First-principles data

Calculations on Fe4Co2NiPd [Pmma, no. 51] with PBEsol (remark: doubtful: the cell and its end members may not have kept one structure) yield an energy relative to the composition-weighted average of Fe2CoNi and Fe2CoPd in their Pmma forms of 33.17 meV atom⁻¹.